First-principles data

Within DFT (PBEsol), rhombohedral indium gallium phosphide (In4Ga3P7) (R3m, No. 160) (remark: doubtful: it relaxed to a cell whose proportions differ from the given one's by over 8%) is found to have a calculated widest gap in the density of states around EF of 0.612 eV and a calculated highest occupied to lowest unoccupied eigenvalue gap of 0.612 eV.